PBEsol gives IrCo2NiAl4 (P4/mmm, #123) a D(E) averaged from about 0.4 eV below to about 0.4 eV above E_F of 0.400 states/eV per atom, a degree of spin polarisation around E_F of 14.50 % and a highest spin magnetic moment among all atomic sites of 0.402 μ_B.
PBE+D3(BJ) gives the neutral P_{As} defect (site 8 of 8) in As4P (Cm, #8) (30 atoms per supercell) a D(E) averaged from about 0.4 eV below to about 0.4 eV above E_F of 0.141 states/eV per atom.
PBE predicts that Ta6SnPb (Pm-3, #200) (remark: doubtful: the average over energy may be far from the value at the Fermi level itself, and can even change the other way) has a D(E) averaged from about 0.4 eV below to about 0.4 eV above E_F of 0.893 states/eV per atom.
PBEsol gives the Ti_{Sc} defect in C14 ScOs2 (on 1 of 12 sublattice sites) a D(E) averaged from about 0.4 eV below to about 0.4 eV above E_F of 0.910 states/eV per atom.
LDA gives the neutral v_{Sb} defect (site 2 of 2) in antimony(III) telluride (Sb2Te3) (Immm, #71) (30 atoms per supercell) a D(E) averaged from about 0.4 eV below to about 0.4 eV above E_F of 0.548 states/eV per atom.
PBEsol gives B substituting for Ge in Si4Ge3C (P-43m) (1 in 12) (remark: doubtful) a D(E) averaged from about 0.4 eV below to about 0.4 eV above E_F of 0.169 states/eV per atom.
PBE gives CdFe3O4 (Fmmm, #69) (remark: not the ground state) a D(E) averaged from about 0.4 eV below to about 0.4 eV above E_F of 0.812 states/eV per atom, a degree of spin polarisation around E_F of -64.71 %, a highest spin magnetic moment among all atomic sites of 3.001 μ_B and a mixing energy relative to FeO and CdO in the P42/mmc structure of 0.612 meV atom⁻¹.
optB88-vdW predicts that the Sb_{Nb} defect in NbWS4 (P-6m2, #187) (on 1 of 4 sublattice sites) has a D(E) averaged from about 0.4 eV below to about 0.4 eV above E_F of 0.245 states/eV per atom.
rev-vdW-DF2 gives NbWSe2Te2 (P3m1) a D(E) averaged from about 0.4 eV below to about 0.4 eV above E_F of 0.463 states/eV per atom.
r²SCAN gives a neutral Mo vacancy in MoAlB MAB phase (Cmcm) (30-atom cell) a D(E) averaged from about 0.4 eV below to about 0.4 eV above E_F of 0.274 states/eV per atom.
r2SCAN+rVV10 predicts that ZrTi5N6 (C2/m, #12) has a D(E) averaged from about 0.4 eV below to about 0.4 eV above E_F of 0.394 states/eV per atom.
PBE predicts that cubic perovskite BaRuO3 (Pm-3m) has a D(E) averaged from about 0.4 eV below to about 0.4 eV above E_F of 0.533 states/eV per atom, a degree of spin polarisation around E_F of -4.80 % and a highest spin magnetic moment among all atomic sites of 1.089 μ_B.
PBE gives Cd substituting for Ag in Ag2Ta2S3Te3 (Amm2) (1 in 6) a D(E) averaged from about 0.4 eV below to about 0.4 eV above E_F of 0.213 states/eV per atom.
PBE predicts that Ag6InSn (P4/mmm, #123) (remark: doubtful) has a D(E) averaged from about 0.4 eV below to about 0.4 eV above E_F of 0.282 states/eV per atom.
PW91 gives a neutral Cu vacancy (site 2 of 2) in LiCu3 (I4/mmm) (32-atom cell) a D(E) averaged from about 0.4 eV below to about 0.4 eV above E_F of 0.323 states/eV per atom.
PBEsol predicts that the Ni_{Cu} defect in copper (Cu) (on 1 of 27 sublattice sites) has a D(E) averaged from about 0.4 eV below to about 0.4 eV above E_F of 0.297 states/eV per atom.